Within one-shot HSE06 on r2SCAN+rVV10 orbitals and geometries, an isolated slab with 6 metal-atom layers built from bulk P42/nmc HfO2 in the (110) orientation (indexed on a 3.6 × 3.6 × 5.2 Å cell, at -3% biaxial strain, bare) (remark: not checked against measurements) is found to have a bulk energy change from the unstrained monoclinic (P21/c) phase to the parent crystal at the slab's strain of 257.0 meV per cation.
Within LDA on r2SCAN+rVV10 geometries, a freestanding (100)-oriented nonpolar Pbcn ZrO2 thin film with a thickness of 6 cation layers (indexed on a 5.0 × 5.6 × 5.2 Å cell, at +1.5% biaxial strain, bare) (remark: not checked against measurements) is found to have a bulk energy change from the unstrained monoclinic (P21/c) phase to the parent crystal at the slab's strain of 211.3 meV per cation.